Formula & Space group & System & experiment & Theory & Remark & Formation energy from the elements [eV atom⁻¹] \\
\hline
hafnium silicate & F4̄3m, #216 & - & HfSiO4 (hafnon (zircon structure), I41/amd): formation enthalpy -2050.6 kJ/mol (298 K, drop solution calorimetry) & RPBE & doubtful: it includes the strain energy of another functional's geometry & -3.00 \\
Ge1 Se4 Tl2 Zn1 & I4̄2m, #121 & - & - & PET-OMAD-S (machine-learned potential) & - & -0.42 \\
HfSnSi2O8 & P1 & - & - & MS2 & doubtful: it includes the strain energy of another functional's geometry & -2.61 \\
Cs2AgBi & Cmcm & - & - & GGA-PBE & - & -0.34 \\
Au1 Cu1 Sn2 & P3̄m1, #164 & - & - & LAK & doubtful: it includes the strain energy of another functional's geometry & 0.08 \\
Hf2 N5 Zr3 & Immm, #71 & - & - & GGA-PBEsol & - & -1.98 \\
Al3 Ga1 Ti3 Zr1 & Pm, #6 & - & - & r²SCAN & - & -0.46 \\
Cl6 Cs1 Pt1 Rb1 & F4̄3m, #216 & - & - & GGA-PBE & - & -1.29 \\
HfSeTe & P3m1 & sheet, 1 layer & - & MACE-MPA-0 (machine-learned potential) & doubtful: it includes the strain energy of another functional's geometry & -1.10 \\
GaAlSb2 & Cm & - & - & GGA-PBE & doubtful: it includes the strain energy of another functional's geometry & -0.17 \\
Cd1 Mg1 Te2 & I4̄2d, #122 & - & - & PBE+D3 & - & -0.68 \\
Pd1 Si2 Ti1 & Pmc2₁, #26 & - & - & WC & doubtful: it includes the strain energy of another functional's geometry & -0.53 \\